formula, symmetry, system, functional, magnetic moment [Bohr magnetons per atom]
TlMnSbI6(11-20) surface, P312, 7.5 Å thick film, GGA-PBEsol, 0.56